Calculated properties

| compound | symmetry | case | method | remark | result |
|---|---|---|---|---|---|
| 2×1-reconstructed (100) face of silicon with one hydrogen atom chemisorbed on every dimer atom | - | band of the bend of SiH bonded to three Si (4 modes per cell) at the reacting site after the step Si-H* + Hf(NEt2)4 → Si-Hf(NEt2)3* + HNEt2, simulation cell of 1.2 nm² | r2SCAN+rVV10 | the product may have lower forms | intensity-weighted mean harmonic frequency 646 1/cm; harmonic frequency with H replaced by D 474 1/cm |
| α-cristobalite SiO2(101) with 4.9 single silanols per nm² | - | band of the O-H stretch of hydrogen-bonded OH bonded to Ge (mixed with the O-H stretch of hydrogen-bonded OH bonded to Si; the lower in wavenumber of 2 such; one mode per cell) at the reacting site before the step Ge-O-H* + Hf(NMe2)4 → Ge-O-Hf(NMe2)3* + HNMe2 (earlier: GeCl4 binds at O-H and loses Cl as HCl, then H2O replaces the grafted group's Cl with OH, releasing HCl (three times)), 1.6 nm² cell | PBEsol | such values missed their lab check in r2SCAN+rVV10 | harmonic vibrational frequency 3005 1/cm |
| uncovered (0001) face of ruthenium | - | band of the C-H stretch of CH3 bonded to N (the 4th highest in wavenumber of 7 such; 5 modes per cell) at the reacting site after the step Ta(NMe2)5 → Ta(NMe2)4* + NMe2*, simulation cell of 1.0 nm² | rev-vdW-DF2 | such values missed their lab check in r2SCAN+rVV10; the product may have lower forms | intensity-weighted mean harmonic frequency 2879 1/cm |
| wurtzite ZnO | #186 | N-N pair (N_O–N_O), charge -1, Cs symmetry, local vibrational mode: the highest of 3, shared by the defect's N and N | HSE06 at r2SCAN's lattice | its lab check passed, but had no case like this; may lie within the host's longitudinal optical band | harmonic frequency 622 1/cm |
| uncovered (110) face of molybdenum | - | band of the C-C stretch of CH2 bonded to C and Ru (mixed with the C-C stretch of CH3 bonded to C; one mode per cell) at the reacting site after the step Ru(dmbd)(CO)3 → Ru(dmbd)(CO)2* + CO* (dmbd = 2,3-dimethylbutadiene), simulation cell of 1.1 nm² | PBEsol | such values missed their lab check in r2SCAN+rVV10; the product may have lower forms | harmonic vibrational frequency 1270 1/cm |
| clean Ge(001)-2×1 | - | band of the antisymmetric Si-Cl stretch of Cl bonded to Si (mixed with the bend of GeH bonded to three Ge; 2 modes per cell) at the reacting site after the step SiH2Cl2(g) → SiHCl2* + H* (at the two atoms of one dimer (bare Ge and bare Ge)), 2.6 nm² cell | PBEsol | the product may have lower forms | intensity-weighted mean harmonic frequency 540 1/cm |
| wurtzite AlN | - | B-vacancy pair (B_Al–v_N), charge +3, Cs symmetry, local vibrational mode: the highest of 2 | PBEsol at r2SCAN's lattice | - | harmonic frequency 993 1/cm |
| hexagonal La2O3 | P-3m1 | Zr on La's site next to interstitial H, charge 0, C1 but nearly Cs symmetry, local vibrational mode: the highest of 5 | r²SCAN | the structure may be metastable in r2SCAN | harmonic frequency 1073 1/cm; harmonic mode frequency ω (70-site supercell, Brillouin zone sampled at one point) 1084 1/cm; harmonic frequency with the defect's H replaced by D 774 1/cm |
| β-Si₃N₄(0001) (NH₂: 6.0 nm⁻², NH: 6.0 nm⁻²) | - | band of the Si-N stretch of NH2 bonded to Si (2 modes per cell) at the reacting site before the step N-H* + SiMe3Cl → N-SiMe3* + HCl, simulation cell of 1.5 nm² | r2SCAN+rVV10 | such values missed their lab check in r2SCAN+rVV10 | intensity-weighted mean harmonic frequency 836 1/cm; harmonic frequency with H replaced by D 794 1/cm |
| uncovered (110) face of tungsten | - | band of the Mo-O stretch of O bonded to Mo and two W (mixed with the symmetric W-O stretch of O bonded to Mo and two W; one mode per cell) at the reacting site before the step MoO2Cl* → MoO2* + Cl* (earlier: MoO2Cl2 dissociates at its bond to Cl), simulation cell of 1.1 nm² | r2SCAN+rVV10 | such values missed their lab check in r2SCAN+rVV10; other bonds also changed, which the equation doesn't show | harmonic vibrational frequency 546 1/cm |
| 2H-WSe₂ | - | P-on-Se substitution, 2H polytype, at the measured lattice, charge -1, C3v symmetry, local vibrational mode: the highest of 2 | RPBE | - | harmonic frequency 375 1/cm |
| hydroxylated α-Al₂O₃(0001) (15.3 bridging OH/nm²) | - | band of the Mo-F stretch of F bonded to Mo (mixed with the Al-O stretch of OH bonded to two Al; the lower in wavenumber of 2 such; one mode per cell) at the reacting site before the step O-H* + O-MoF5* → (O)2MoF4* + HF (earlier: MoF6 binds at O-H and loses F as HF), simulation cell of 1.4 nm² | rev-vdW-DF2 | such values missed their lab check in r2SCAN+rVV10; less sure, as it couples to atoms that were held | harmonic vibrational frequency 557 1/cm |
| a-InGaZnO₄ (6.9 OH/nm²) | - | band of the bend of OH bonded to Ga (the lower in wavenumber of 2 such; one mode per cell) at the reacting site before the step O-H* + AlMe3 → O-AlMe2* + CH4, simulation cell of 1.2 nm² | r2SCAN+rVV10 | such values missed their lab check in r2SCAN+rVV10; one small patch, and a learned potential made the glass | harmonic vibrational frequency 827 1/cm |
| HfO₂(-111) (monoclinic, hydroxylated, terminal OH 2.3/nm², bridging OH 2.3/nm²) | - | band of the Hf-O stretch of OH bonded to two Hf (mixed with the antisymmetric Hf-O stretch of O bonded to three Hf and Mo; one mode per cell) at the reacting site after the step O-H* + MoF6 → O-MoF5* + HF, simulation cell of 1.3 nm² | r2SCAN+rVV10 | such values missed their lab check in r2SCAN+rVV10; other bonds also changed, which the equation doesn't show; the product may have lower forms; less sure, as it couples to atoms that were held | harmonic vibrational frequency 582 1/cm |
| AlAs(110) (clean surface) | - | band of the skeletal bend at C bonded to As and three C (mixed with the rock of CH3 bonded to C; the lower in wavenumber of 2 such; 2 modes per cell) at the reacting site after the step AsH2C(CH3)3(g) → AsHC(CH3)3* + H* (at two bonded surface atoms (bare Al and bare As)), simulation cell of 1.4 nm² | PBEsol | the product may have lower forms | intensity-weighted mean harmonic frequency 366 1/cm |
| MgO | Fm-3m | Ga on Mg's site next to interstitial H, charge 0, C3v symmetry, local vibrational mode: the 2nd highest of 2, a bend or wag of H across its bond to Ga, 2-fold degenerate | PBEsol at r2SCAN's lattice | - | harmonic frequency 1087 1/cm |
| 4H-SiC | - | P-Sc pair (P_Si–Sc_Si), 4H polytype, charge +1, C1 symmetry, local vibrational mode: the only one, mostly of atoms other than the defect's P, in a phonon gap | HSE06 at r2SCAN's lattice | its lab check passed, but had no case like this | harmonic frequency 679 1/cm |
| cubic Y₂O₃ | #206 | Al-N pair (Al_Y–N_O), charge +2, C1 symmetry, local vibrational mode: the 4th highest of 5 | r²SCAN | its lab check passed, but had no case like this | harmonic frequency 657 1/cm; harmonic frequency ω with nitrogen-15 substituted for the defect's nitrogen-14 atom 655 1/cm; harmonic wavenumber after ¹⁶O → ¹⁸O isotopic substitution of one oxygen atom 1.81 Å from the defect's aluminum 635 1/cm |
| bare Ir(111) | - | gain peak (mostly the antisymmetric deformation of CH3 bonded to N) in the infrared difference spectrum (after less before, reacting groups only, field normal to the surface, 20 cm-1 line width) of the step SiMe3* → SiMe2* + Me* (earlier: SiMe3(NMe2) dissociates at its bond to NMe2), 1.0 nm² cell | r2SCAN+rVV10 | such values missed their lab check in r2SCAN+rVV10; the product may have lower forms | harmonic vibrational frequency 1462 1/cm |
| uncovered (0001) face of cobalt | - | gain peak (mostly the C-C stretch of CH bonded to two C) in the infrared difference spectrum (after less before, reacting groups only, field normal to the surface, 20 cm-1 line width) of the step aniline → NHPh* + H* (aniline dissociates at a bond to H), simulation cell of 0.8 nm² | r2SCAN+rVV10 | such values missed their lab check in r2SCAN+rVV10; the product may have lower forms | harmonic vibrational frequency 1456 1/cm |
| cubic InP | #216 | C-Si pair (C_P–Si_In), charge 0, C3v symmetry, local vibrational mode: the 3rd highest of 6 found about its light atoms, 2-fold degenerate | r²SCAN | further local modes may be missing | harmonic frequency 362 1/cm; harmonic mode frequency ω (64-site supercell, Brillouin zone sampled at one point) 365 1/cm; harmonic frequency with ¹³C substituted for ¹²C at the defect C atom 362 1/cm; harmonic frequency with the defect's ²⁸Si replaced by ³⁰Si 356 1/cm |